bare C54-TiSi2(001), surface Ti atom (bonded to 6 Si, and to O, Cl and Mo of the adsorbate; 0.1 Å above the adsorbate-free surface's top heavy atom) beside reacted MoOCl4 (split into Cl2Mo (on Si and Ti), O (on Si and Ti) and 2 × Cl (on Ti)), coverage 0.64 per nm²
functional: r2SCAN+rVV10
remark: the thin slab distorts; the surface is metastable, as it has a lower form; other products may be lower
smallest bonded Ti–Si distance: 2.61 Å
Ti-Si bond length (max): 2.88 Å
bond length between surface Ti and adsorbate O: 2.03 Å
bond length between surface Ti and adsorbate Cl: 2.58 Å
bond length between surface Ti and adsorbate Mo: 2.74 Å